Calculated properties

Crystal & System & Method & Remark & Result \\
\hline
aqueous cleavage of the Si-N bond of Si(OSi(OH)3)(OH)2-NHSiH3 (a cluster model of nitride with silica on it) by HF with H3PO4 & extra explicit H2O: 3, etchant: 1 mol/L, preassociated, mechanism: associative & PBE0-D3(BJ)/SMD//B3LYP-D4 & this method missed its lab check & G$_{rel}$ of the reactant complex (RC) at 25 °C, with the infinitely separated reactants set to zero 2.7 kJ mol⁻¹; G$_{rel}$ of the 1st TS (forming Si–F bond, 25 °C, zero at separated reactants) 21.0 kJ mol⁻¹; relative Gibbs energy of the intermediate adduct (25 °C, separated reactants taken as zero) -18.1 kJ mol⁻¹; ΔG of TS2 vs. separated reactants (Si–N cleavage, 25 °C) -11.4 kJ mol⁻¹; Gibbs free energy of the product complex relative to the separated reactants at 25 °C -62.9 kJ mol⁻¹ \\
aqueous Al(OH)F(H$_2$O)-NHAl(OH)$_2$(H$_2$O) + F⁻ reaction (Al–N cleavage, AlN cluster model) & with 3 extra explicit water molecules and 1 M etchant, route where the new group first attaches to the metal & LC-ωPBE-D3(BJ)/SMD//B3LYP-D4 & this method missed its lab check; includes the metal's uptake of water; the metal may hold too few waters; forms with a further bridge, which can be much lower, were left out & G$_{rel}$ of the reactant complex (RC) at 25 °C, with the infinitely separated reactants set to zero 1.5 kJ mol⁻¹; free energy of TS1 (Al–F formation with H transfer) relative to the isolated reactants at 25 °C 14.4 kJ mol⁻¹; free energy at 25 °C of the intermediate with the bond unbroken and a new non-aqua ligand on the metal centre, relative to the isolated reactants -20.8 kJ mol⁻¹; ΔG of TS2 vs. separated reactants (Al–N cleavage, 25 °C) 28.2 kJ mol⁻¹; Gibbs free energy of the product complex relative to the separated reactants at 25 °C -60.3 kJ mol⁻¹ \\
aqueous-phase reaction of H2O with SiH$_2$(SiH$_3$)-SiH$_3$ (Si cluster model) that breaks the Si-Si bond & microsolvated by 2 additional waters, in pure water, direct adduct-free channel & ωB97M-V/C-PCM//B3LYP-D4 & this method missed its lab check & G$_{rel}$ of the reactant complex (RC) at 25 °C, with the infinitely separated reactants set to zero 30.4 kJ mol⁻¹; Gibbs energy of the transition state relative to the separated reactants (Si-O forming, Si-Si breaking and H transfer, 25 °C) 161.7 kJ mol⁻¹; Gibbs free energy of the product complex relative to the separated reactants at 25 °C -44.2 kJ mol⁻¹ \\
cleavage of the Si–O bond by aqueous HF$_2$⁻ in the SiH(GeH$_3$)$_2$-OH cluster model of SiGe & 3 extra explicit H2O, [etchant] = 1 M, associative pathway & ωB97M-V/C-PCM//B3LYP-D4 & this method missed its lab check & G$_{rel}$ of the reactant complex (RC) at 25 °C, with the infinitely separated reactants set to zero 23.6 kJ mol⁻¹; G$_{rel}$ of the 1st TS (forming Si–F bond, 25 °C, zero at separated reactants) 50.2 kJ mol⁻¹; relative Gibbs energy of the intermediate adduct (25 °C, separated reactants taken as zero) 28.2 kJ mol⁻¹; ΔG(TS2, Si–O cleavage + 2 H transfers) vs. separated reactants at 25 °C 48.5 kJ mol⁻¹; Gibbs free energy of the product complex relative to the separated reactants at 25 °C 1.0 kJ mol⁻¹ \\
oxidation of the Si–Ge bond in SiH(GeH$_3$)$_2$-GeH$_3$ (a cluster model of SiGe) by aqueous H$_2$O$_2$ in the presence of NH$_3$ & 3 additional explicit water molecules, 1 M preassociated etchant, stepwise oxidation & LC-ωPBE-D3(BJ)/SMD//B3LYP-D4 & this method missed its lab check & G$_{rel}$ of the reactant complex (RC) at 25 °C, with the infinitely separated reactants set to zero 25.0 kJ mol⁻¹; G$_{rel}$ of the 1st TS (forming Si–O bond, 25 °C, zero at separated reactants) 69.3 kJ mol⁻¹; relative Gibbs energy of the intermediate adduct (25 °C, separated reactants taken as zero) 65.2 kJ mol⁻¹; Gibbs free energy of TS2 (Ge–O bond formation, Si–Ge and O–O bond cleavage) relative to the separated reactants at 25 °C 106.6 kJ mol⁻¹; Gibbs free energy of the product complex relative to the separated reactants at 25 °C -375.6 kJ mol⁻¹ \\
reaction Si(OH)$_3$-OH + F⁻ (Si–O cleavage, aq) & 2 extra explicit H2O, [etchant] = 1 M, associative pathway & DLPNO-CCSD(T)/CBS//B3LYP-D4 plus ωB97M-V/SMD solvation & this method missed its lab check & G$_{rel}$ of the reactant complex (RC) at 25 °C, with the infinitely separated reactants set to zero -1.4 kJ mol⁻¹; G$_{rel}$ of the 1st TS (forming Si–F bond, 25 °C, zero at separated reactants) 19.8 kJ mol⁻¹; relative Gibbs energy of the intermediate adduct (25 °C, separated reactants taken as zero) 10.5 kJ mol⁻¹; ΔG$_{TS2}$ (Si-O breaking + H transfer, T = 25 °C, relative to the free reactants) 62.6 kJ mol⁻¹; Gibbs free energy of the product complex relative to the separated reactants at 25 °C 8.0 kJ mol⁻¹ \\
aqueous cleavage of the Si-P bond of SiF3-PH2 (a cluster model of phosphorus-doped silicon) by F⁻ & 3 extra explicit H2O, [etchant] = 1 M, associative pathway & r2SCAN-D4/SMD//B3LYP-D4 & this method missed its lab check & G$_{rel}$ of the reactant complex (RC) at 25 °C, with the infinitely separated reactants set to zero 32.7 kJ mol⁻¹; G(first intermediate, adduct) − G(separated reactants) at 25 °C -25.7 kJ mol⁻¹; ΔG‡(TS2) with respect to the separated reactants for Si–O bond formation at 25 °C -8.0 kJ mol⁻¹; ΔG of the second intermediate vs. separated reactants (adduct, 25 °C) -16.8 kJ mol⁻¹; free-energy change from the separated reactants to the third transition state at 25 °C (breaking of the Si-P bond and transfer of 3 H) 17.6 kJ mol⁻¹; Gibbs free energy of the product complex relative to the separated reactants at 25 °C -107.8 kJ mol⁻¹ \\
Si–Si oxidation reaction between the ClO⁻ anion and the SiH(OH)$_2$–SiH$_3$ molecular cluster model of silicon in water & explicit solvation by 3 extra waters, 1 molar etchant, oxidation in more than one elementary step & LC-ωPBE-D3(BJ)/SMD//B3LYP-D4 & this method missed its lab check & G$_{rel}$ of the reactant complex (RC) at 25 °C, with the infinitely separated reactants set to zero 15.6 kJ mol⁻¹; G$_{rel}$ of the 1st TS (forming Si–O bond, 25 °C, zero at separated reactants) 39.6 kJ mol⁻¹; relative Gibbs energy of the intermediate adduct (25 °C, separated reactants taken as zero) 29.5 kJ mol⁻¹; Gibbs energy of the second transition state relative to the separated reactants (Si-O forms, Si-Si breaks and O-Cl breaks, 25 °C) 58.7 kJ/mol; Gibbs free energy of the product complex relative to the separated reactants at 25 °C -509.7 kJ mol⁻¹ \\
breaking of the Ge–F bond in Ge(OH)$_3$-F by aqueous HF$_2$⁻ & 3 extra explicit H2O, [etchant] = 1 M, associative pathway & ωB97M-V/C-PCM//B3LYP-D4 & this method missed its lab check & G$_{rel}$ of the reactant complex (RC) at 25 °C, with the infinitely separated reactants set to zero 1.4 kJ mol⁻¹; free energy of TS1 (Ge–F formation with H transfer) relative to the isolated reactants at 25 °C 8.8 kJ mol⁻¹; relative Gibbs energy of the intermediate adduct (25 °C, separated reactants taken as zero) -20.7 kJ mol⁻¹; ΔG$_{TS2}$ (Ge-F breaking + H transfer, T = 25 °C, relative to the free reactants) 3.6 kJ mol⁻¹; Gibbs free energy of the product complex relative to the separated reactants at 25 °C -20.9 kJ mol⁻¹ \\
aqueous-phase scission of the yttrium–oxygen bond in Y(OH)F(H$_2$O)-OY(OH)$_2$(H$_2$O) (a molecular model for Y$_2$O$_3$) by HCl & 3 more waters included explicitly, 1 mol dm⁻³ etchant with its components already associated, metal first takes up the new ligand & ωB97M-V/SMD//B3LYP-D4 & this method missed its lab check; includes the metal's uptake of water; the metal may hold too few waters; forms with a further bridge, which can be much lower, were left out & G$_{rel}$ of the reactant complex (RC) at 25 °C, with the infinitely separated reactants set to zero -146.4 kJ mol⁻¹; G$_{rel}$ of the 1st TS (forming Y–Cl bond, 25 °C, zero at separated reactants) -126.2 kJ mol⁻¹; ΔG of TS2 vs. separated reactants (Y–O cleavage, 25 °C) -101.6 kJ mol⁻¹; Gibbs free energy of the product complex relative to the separated reactants at 25 °C -118.2 kJ mol⁻¹ \\
aqueous cleavage of the Si-O bond of Si(OH)$_3$-OSi(CH$_3$)$_3$ (a cluster model of a silylated oxide or low-k film) by HF with H$_3$O⁺ & extra explicit H2O: 3, etchant: 1 mol/L, preassociated, mechanism: associative & ωB97M-V/C-PCM//B3LYP-D4 & this method missed its lab check & G$_{rel}$ of the reactant complex (RC) at 25 °C, with the infinitely separated reactants set to zero 18.4 kJ mol⁻¹; relative Gibbs free energy of TS1 (Si-F bond forming and 3 H transfers, 25 °C, separated reactants set to zero) 75.5 kJ mol⁻¹; G(first intermediate, adduct) − G(separated reactants) at 25 °C 27.2 kJ mol⁻¹; G$_{rel}$ of the 2nd TS (H transfer, 25 °C, reference: reactants at infinite separation) 39.5 kJ mol⁻¹; ΔG of the second intermediate vs. separated reactants (adduct, 25 °C) 25.4 kJ mol⁻¹; ΔG(TS3, H transfer) vs. separated reactants at 25 °C 32.5 kJ mol⁻¹ \\
aqueous MoO$_2$(OH)-OMoO$_2$OH + F⁻ reaction (Mo–O cleavage, MoO$_3$ cluster model) & with 6 extra explicit water molecules and 1 M etchant, route where the new group first attaches to the metal & r2SCAN-D4/SMD//B3LYP-D4 & this method missed its lab check; includes the metal's uptake of water; the metal may hold too few waters; forms with a further bridge, which can be much lower, were left out & G$_{rel}$ of the reactant complex (RC) at 25 °C, with the infinitely separated reactants set to zero -51.4 kJ mol⁻¹; free energy of TS1 (Mo–F formation with H transfer) relative to the isolated reactants at 25 °C -39.5 kJ mol⁻¹; free energy at 25 °C of the intermediate with the bond unbroken and a new non-aqua ligand on the metal centre, relative to the isolated reactants -74.8 kJ mol⁻¹; Gibbs free energy of the product complex relative to the separated reactants at 25 °C -49.1 kJ mol⁻¹ \\
cleavage of the Si–N bond of the silicon nitride cluster model Si(NH$_2$)$_2$(OH)-NHSiH$_3$ by HF in aqueous solution & without additional explicit water molecules, etchant 1 mol L⁻¹, associative route & r2SCAN-D4/SMD//B3LYP-D4 & this method missed its lab check & G$_{rel}$ of the reactant complex (RC) at 25 °C, with the infinitely separated reactants set to zero -21.2 kJ mol⁻¹; G$_{rel}$ of the 1st TS (forming Si–F bond, 25 °C, zero at separated reactants) 6.2 kJ mol⁻¹; G(first intermediate, adduct) − G(separated reactants) at 25 °C -80.8 kJ mol⁻¹; G$_{rel}$ of the 2nd TS (H transfer, 25 °C, reference: reactants at infinite separation) 22.6 kJ mol⁻¹; ΔG of the second intermediate vs. separated reactants (adduct, 25 °C) -18.5 kJ mol⁻¹; Gibbs free energy of TS3 (Si-N bond cleavage) relative to the separated reactants at 25 °C -12.2 kJ mol⁻¹ \\
aqueous-phase scission of the hafnium–oxygen bond in HfF$_3$-OHf(OH)$_3$ (a molecular model for HfO$_2$) by HF & with 3 extra explicit water molecules and 1 M etchant, route where the new group first attaches to the metal & ωB97M-V/C-PCM//B3LYP-D4 & this method missed its lab check; includes the metal's uptake of water; the metal may hold too few waters; forms with a further bridge, which can be much lower, were left out & G$_{rel}$ of the reactant complex (RC) at 25 °C, with the infinitely separated reactants set to zero -147.8 kJ mol⁻¹; free energy of TS1 (Hf–F formation with H transfer) relative to the isolated reactants at 25 °C -116.1 kJ mol⁻¹; free energy at 25 °C of the intermediate with the bond unbroken and a new non-aqua ligand on the metal centre, relative to the isolated reactants -218.3 kJ mol⁻¹; ΔG of TS2 vs. separated reactants (Hf–O cleavage, 25 °C) -145.3 kJ mol⁻¹; Gibbs free energy of the product complex relative to the separated reactants at 25 °C -171.3 kJ mol⁻¹ \\
H$_2$O$_2$-induced oxidation in water of the Cd–S linkage in a Cd(OH)(H$_2$O)$_2$–SH cluster representing CdS & explicit solvation by 3 extra waters, 1 molar etchant, oxidation in more than one elementary step & r2SCAN-D4/SMD//B3LYP-D4 & this method missed its lab check; includes the metal's uptake of water; the metal may hold too few waters & G$_{rel}$ of the reactant complex (RC) at 25 °C, with the infinitely separated reactants set to zero -15.8 kJ mol⁻¹; Gibbs energy of the first transition state relative to the separated reactants (Cd-O forms and Cd-O breaks, 25 °C) 4.6 kJ/mol; free energy at 25 °C of the intermediate with the bond unbroken and a new non-aqua ligand on the metal centre, relative to the isolated reactants -14.6 kJ mol⁻¹; ΔG(isolated reactants → TS2) at 25 °C (S-O formation, Cd-S and O-O cleavage and H transfer in TS2) 52.7 kJ mol⁻¹; Gibbs free energy of the product complex relative to the separated reactants at 25 °C -156.5 kJ mol⁻¹ \\
HF-induced Si–O bond scission in Si(CH$_3$)(OH)$_2$–OSiH$_3$ (low-k OSG cluster model) in water & 2 extra explicit H2O, [etchant] = 1 M, associative pathway & LC-ωPBE-D3(BJ)/SMD//B3LYP-D4 & this method missed its lab check & G$_{rel}$ of the reactant complex (RC) at 25 °C, with the infinitely separated reactants set to zero 20.8 kJ mol⁻¹; relative Gibbs free energy of TS1 (Si-F bond forming and 2 H transfers, 25 °C, separated reactants set to zero) 73.4 kJ mol⁻¹; G(first intermediate, adduct) − G(separated reactants) at 25 °C 68.8 kJ mol⁻¹; relative Gibbs energy of TS2 (2 H transfers, 25 °C, separated reactants = 0) 69.5 kJ mol⁻¹; ΔG of the second intermediate vs. separated reactants (adduct, 25 °C) 50.4 kJ mol⁻¹; Gibbs free energy of the product complex relative to the separated reactants at 25 °C 17.6 kJ mol⁻¹ \\
wet-etch step cleaving the Ge-H bond of GeH(SiH$_3$)$_2$-H (SiGe cluster model) with F⁻ and NH$_4$⁺ in water & 3 additional explicit water molecules, 1 M preassociated etchant, direct pathway without adduct formation & ωB97M-V/SMD//B3LYP-D4 & this method missed its lab check & G$_{rel}$ of the reactant complex (RC) at 25 °C, with the infinitely separated reactants set to zero 31.9 kJ mol⁻¹; Gibbs energy of the transition state relative to the separated reactants (Ge-F forms, Ge-N forms, Ge-H breaks and H transfer, 25 °C) 147.0 kJ/mol; Gibbs free energy of the product complex relative to the separated reactants at 25 °C 53.8 kJ mol⁻¹ \\
aqueous cleavage of the Si-C bond of Si(OH)2-CH2 in the ring Si(OH)2CH2(SiH2CH2) (a cluster model of SiC or SiCO) by HF2⁻ & 3 extra explicit H2O, [etchant] = 1 M, associative pathway & LC-ωPBE-D3(BJ)/SMD//B3LYP-D4 & this method missed its lab check & G$_{rel}$ of the reactant complex (RC) at 25 °C, with the infinitely separated reactants set to zero 18.4 kJ mol⁻¹; G$_{rel}$ of the 1st TS (forming Si–F bond, 25 °C, zero at separated reactants) 64.5 kJ mol⁻¹; relative Gibbs energy of the intermediate adduct (25 °C, separated reactants taken as zero) 60.0 kJ mol⁻¹; TS2 free energy relative to the reactants at infinite separation (Si-C breaking, transfer of 2 H, T = 25 °C) 90.1 kJ mol⁻¹; Gibbs free energy of the product complex relative to the separated reactants at 25 °C -151.9 kJ mol⁻¹ \\
water attack on cluster-modeled SiGe (Ge(SiH$_3$)(OH)$_2$-SiH$_3$) with Ge-Si bond rupture in aqueous solution & microsolvated by 6 additional waters, in pure water, direct adduct-free channel & LC-ωPBE-D3(BJ)/SMD//B3LYP-D4 & this method missed its lab check & G$_{rel}$ of the reactant complex (RC) at 25 °C, with the infinitely separated reactants set to zero 12.7 kJ mol⁻¹; first-step Gibbs energy barrier relative to the infinitely separated reactants (Ge–O bond making, Ge–Si bond breaking and H transfer, 25 °C) 160.8 kJ mol⁻¹; relative free energy of the post-cleavage intermediate carrying a new group on its center (25 °C, sum of isolated reactants set to zero) 150.7 kJ mol⁻¹; Gibbs free energy of the product complex relative to the separated reactants at 25 °C -7.4 kJ mol⁻¹ \\
H$_2$O$_2$-induced oxidation in water of the Zn–Se linkage in a Zn(OH)(H$_2$O)$_2$–SeH cluster representing ZnSe & explicit solvation by 3 extra waters, 1 molar etchant, oxidation in more than one elementary step & ωB97M-V/C-PCM//B3LYP-D4 & this method missed its lab check; includes the metal's uptake of water; the metal may hold too few waters & G$_{rel}$ of the reactant complex (RC) at 25 °C, with the infinitely separated reactants set to zero -19.0 kJ mol⁻¹; G$_{rel}$ of the 1st TS (forming Zn–O bond, 25 °C, zero at separated reactants) 28.8 kJ mol⁻¹; free energy at 25 °C of the intermediate with the bond unbroken and a new non-aqua ligand on the metal centre, relative to the isolated reactants -17.4 kJ mol⁻¹; Gibbs free energy of the product complex relative to the separated reactants at 25 °C -166.7 kJ mol⁻¹ \\
aqueous cleavage of the Ge-Ge bond of GeH-Ge at a corner of a ten-atom cage cut from germanium and capped with H, as on a (111) face (a cluster model of germanium) by HF & dissociative route in 1 M etchant with 3 extra explicit solvent waters & r2SCAN-D4/SMD//B3LYP-D4 & this method missed its lab check & G$_{rel}$ of the reactant complex (RC) at 25 °C, with the infinitely separated reactants set to zero 25.5 kJ mol⁻¹; Gibbs energy of the first transition state relative to the separated reactants (Ge-Ge breaks and H transfer, 25 °C) 169.1 kJ/mol; ΔG(intermediate) vs. separated reactants (bond broken, site left vacant, 25 °C) 155.1 kJ mol⁻¹; ΔG‡(TS2) with respect to the separated reactants for Ge–F bond formation at 25 °C 164.5 kJ mol⁻¹; Gibbs free energy of the product complex relative to the separated reactants at 25 °C 53.6 kJ mol⁻¹ \\
aqueous-phase reaction of H2O with Ge(GeH$_3$)(OH)$_2$-GeH$_3$ (Ge cluster model) that breaks the Ge-Ge bond & etchant at 1 mol/L, no additional explicit waters, direct adduct-free path & LC-ωPBE-D3(BJ)/SMD//B3LYP-D4 & this method missed its lab check & G$_{rel}$ of the reactant complex (RC) at 25 °C, with the infinitely separated reactants set to zero 10.4 kJ mol⁻¹; Gibbs energy of the transition state relative to the separated reactants (Ge-O forming, Ge-Ge breaking and H transfer, 25 °C) 182.5 kJ mol⁻¹; Gibbs free energy of the product complex relative to the separated reactants at 25 °C 3.7 kJ mol⁻¹ \\
H3O⁺-mediated Nb–O bond hydrolysis in NbO(OH)2–ONbO(OH)2 (Nb2O5 cluster model) in aqueous solution & hydrolysis reaction, 3 additional explicit waters, etchant concentration 1 mol/L & PBE0-D3(BJ)/SMD//B3LYP-D4 & this method missed its lab check; includes the metal's uptake of water; the metal may hold too few waters; forms with a further bridge, which can be much lower, were left out & G$_{rel}$ of the reactant complex (RC) at 25 °C, with the infinitely separated reactants set to zero -1.5 kJ mol⁻¹; Gibbs free energy of activation for Nb–O bond cleavage at 25 °C relative to the separated reactants 23.5 kJ mol⁻¹; Gibbs free energy of the product complex relative to the separated reactants at 25 °C 13.2 kJ mol⁻¹ \\
reaction in which H$_2$O$_2$ oxidizes the Si-Si bond of the silicon model cluster Si(SiH$_3$)(OH)$_2$-SiH$_3$ in water & 1 extra explicit H2O, 1 M etchant, multistep oxidation & LC-ωPBE-D3(BJ)/SMD//B3LYP-D4 & this method missed its lab check & G$_{rel}$ of the reactant complex (RC) at 25 °C, with the infinitely separated reactants set to zero 23.5 kJ mol⁻¹; relative Gibbs free energy of TS1 (Si-O bond forming and 2 H transfers, 25 °C, separated reactants set to zero) 112.3 kJ mol⁻¹; relative Gibbs energy of the intermediate adduct (25 °C, separated reactants taken as zero) 82.0 kJ mol⁻¹; free energy of the second transition state (Si–O bond forming, Si–Si and O–O bonds breaking, hydrogen transfer) with respect to the isolated reactants at 25 °C 105.2 kJ mol⁻¹; Gibbs free energy of the product complex relative to the separated reactants at 25 °C -520.7 kJ mol⁻¹ \\